Task: estimate the r2SCAN+rVV10 result for amorphous HfO2 with 6.7 OH per nm², after adsorbing 1.7 HF per nm² (1.20 nm² cell) (remark: a rebuilt layer, which a real surface needn't reach; one patch of a glass that a learned potential made).
Answer: avg. Bader partial charge, added F on 1 Hf -0.77 e and d(F-Hf), mean for added F bonded to 1 Hf 1.991 Å